Calculated properties

Formula; Space group; System; Functional; Remark; Result
AlTaO4; I41md; neutral O vacancy; r2SCAN with the RPA's correction; -; formation energy of a neutral O vacancy including the random phase approximation correction 6.95 eV
W3B2; P4/mbm; -; RPBE; +0.95 eV on another face; ΔE_H* − ΔE_OH* from RPBE 0.43 eV
CdI2-type HfSe2; -; scheme: MBD-FI, parts: layers; HSE06+MBD-FI; -; interlayer binding energy (HSE06+MBD-FI) 16.3 meV/Å^2
Ba2Ni2Ga; R-3m; -; r2SCAN+rVV10; -; "crystal density 5.48 g/cc; decomposition energy (negative if stable) 0 meV/atom; E_coh 3.70 eV per atom; density of states at the Fermi level 0.77 per eV per atom"